When hexagonal Co5Pd3 [P-6m2, hexagonal] is calculated with MEAM (force field), the V/N is 13 A^3/atom. When SnGeSe2 [P4/mmm] is calculated with GGA-PBE, the V/N is 25 A^3/atom.